- monoclinic FeCr2Te4 (C2/m, no. 12): MS0 net magnetic moment 1.2 μB/atom
- orthorhombic RuNi6Cu5 (Immm, no. 71): r²SCAN net magnetic moment 0.4 μB/atom
- NbMnGaC (P-6m2): GGA-PBEsol net magnetic moment 0.2 μB/atom
- L12 Ni3Al, +1.6% uniaxial strain along [111]: LDA net magnetic moment 0.1 μB/atom; vs experiment: unstrained Ni3Al (Pm-3m): saturation moment per atom = 0.0563 μB (magnetization measurement)
- trigonal Mn3Fe2Pt (P3m1, no. 156): WC (remark: not the ground state) net magnetic moment 2.6 μB/atom
- tetragonal ZrFePd2 (I4/mmm, no. 139): PBEsol+SOC net magnetic moment 0.6 μB/atom
- monoclinic Mn2GeCl6 (C2/m, no. 12), spins up-up-down-down: OFR2 net magnetic moment 0.0 μB/atom
- monoclinic Cr2Fe5Pd3 (P2/m, no. 10): r²SCAN net magnetic moment 2.1 μB/atom
- tetragonal U2BiN2 (I4/mmm, no. 139): GGA-PBEsol net magnetic moment 0.6 μB/atom
- tetragonal TaMn2Ga (P4/mmm, no. 123): SCAN net magnetic moment 0.7 μB/atom
- trigonal MnHgSSe (P3m1, no. 156): PBEsol+SOC (remark: not the ground state) net magnetic moment 1.2 μB/atom
- cubic Tl4MoS4 (P-43m, no. 215): AM05 (remark: doubtful) net magnetic moment 0.0 μB/atom
- monoclinic CuSnO2 (C2/m, no. 12), -4.5% biaxial strain in the (010) plane, other dimensions held: HSE12 net magnetic moment 0.0 μB/atom
- hexagonal Fe3TlGe2 (P6/mmm, no. 191): rMS-RPBEl (remark: not the ground state) net magnetic moment 0.9 μB/atom
- Ti3VO8 (Immm), +1.5% biaxial strain in the (100) plane: WC net magnetic moment 0.1 μB/atom
- orthorhombic MnAl (Imma, no. 74), spins ferromagnetic: GGA-PBEsol net magnetic moment 0.6 μB/atom
- tetragonal SrLaFe2O5 (P4/mmm, no. 123): HISS net magnetic moment 1.0 μB/atom
- Co2AgCu3 (P4/mmm): r²SCAN net magnetic moment 0.6 μB/atom
- tetragonal MnRh2In (P4/mmm, no. 123), +2% biaxial strain in the (001) plane: HSE06 net magnetic moment 1.2 μB/atom
- orthorhombic Mn5Au (Cmmm, no. 65): GGA-PBEsol net magnetic moment 0.0 μB/atom
- cubic MoSe2 (Pa-3, no. 205): r²SCAN+SOC net magnetic moment 0.7 μB/atom
- rhombohedral Hf2CrMn3 (R-3m, no. 166), +2.4% biaxial strain in the (10-10) plane: r²SCAN (remark: doubtful) net magnetic moment 0.5 μB/atom
- trigonal PbMn2F6 (P-31m, no. 162), spins ferromagnetic: LDA+U net magnetic moment 1.1 μB/atom
- orthorhombic Rh3Co4Ni (Pmm2, no. 25): mBEEF net magnetic moment 1.3 μB/atom
- trigonal Mn6CN2 (P-31m, no. 162), at 15 GPa: SOGGA net magnetic moment 1.0 μB/atom
- tetragonal Mn4Pt5 (I4/mmm, no. 139): HSE06 (remark: not the ground state) net magnetic moment 2.0 μB/atom
- tetragonal CoAu2Pd (P4/mmm, no. 123): WC net magnetic moment 0.5 μB/atom
- alpha-O (C2/m), started as C2/c: r²SCAN net magnetic moment 1.0 μB/atom
- Co7SnAl4 (P-3m1): r²SCAN net magnetic moment 0.8 μB/atom
- monoclinic CaMnCl4 (P2/m, no. 10): LDA+U net magnetic moment 0.8 μB/atom
- trigonal CrVHfN3 (P3m1, no. 156): WC net magnetic moment 0.4 μB/atom
- CuAu-I-type MnRh, on the lattice of VRh: r²SCAN net magnetic moment 2.0 μB/atom